Simulation summary

compound  space group  system  functional  remark  result
tetragonal PbTe$_{2}$  I4/mcm, no. 140  point defect P$_{\mathrm{Te}}$, 1 in 16  mBEEF  -  density of states within about 0.4 eV of the Fermi energy 0.207 states/eV per atom
TiTaZnC  R3m  (11-20) surface, 4.6 Å film  GAM  doubtful: it includes the strain energy of another functional's geometry  surface energy γ 2.57 J/m2
monoclinic Ba$_{4}$Zn$_{2}$Bi$_{3}$Sb  Cm, no. 8  -  DFT-HSE06  -  mean separation ⟨d⟩ between bismuth and its 2 closest neighbors 2.990 Å; mean separation ⟨d⟩ between antimony and its 2 closest neighbors 2.825 Å
Ni2AuInSb  P3m1  (11-20) surface, 4.2 Å film  DFT-HSE06  -  calculated band gap E$_{g}$ 0.00 eV
(001) orthorhombic RhNi$_{3}$ surface  Pmmn, no. 59  8.8 Å film  DFT-HSE06  doubtful: it includes the strain energy of another functional's geometry  surface energy γ 1.59 J/m2
trigonal InGa$_{2}$Al$_{3}$P$_{6}$  P3m1, no. 156  point defect Va$_{\mathrm{In}}^{0}$, 48-atom cell  DFT-PBEsol  -  largest local magnetic moment (spin contribution) 0.309 Bohr magnetons
trigonal CdZn$_{5}$SeTe$_{5}$  P3m1, no. 156  point defect Sb$_{\mathrm{Se}}$, 1 in 4  DFT-r2SCAN  -  cell length a 4.318 Å; cell length c 21.45 Å; average nearest-neighbor distance at the 4-coordinate dopant site 2.703 Å; volumetric strain based on volume per atom 0.757 %
Mg14NbCu  P-6m2  neutral H interstitial, 48-atom cell  mTASK  -  density of states within about 0.4 eV of the Fermi energy 0.372 states/eV per atom